* Zr2N in P4_2/mnm: HSE06 mean atomic volume 15.9 Å³/atom
* MoSTe in R3m, (0001) in-plane biaxial strain of -1%: rev-vdW-DF2 mean atomic volume 20.9 Å³/atom